Computed values

At the r2SCAN+rVV10 on rev-vdW-DF2 geometries level, an ordered monolayer of the phosphonic acid C12H24F3O3P (R-PO(OH)2 → RPO3H* + ½ H2, R = 12,12,12-trifluorododecyl) on bare (111)-oriented iridium surface (grafting density 3.14 molecules/nm², 1 per simulation cell) (remark: not checked against measurements) shows a work function of the bare surface of 5.64 eV.

At the optB88-vdW on rev-vdW-DF2 geometries level, an ordered monolayer of the thiol C6H6S (R-SH → RS* + ½ H2, R = phenyl) on bare (0001)-oriented rhenium surface (grafting density 5.08 molecules/nm², 2 per simulation cell) (remark: not checked against measurements; noisy by about 0.05 eV) shows a work function of the bare surface of 5.26 eV.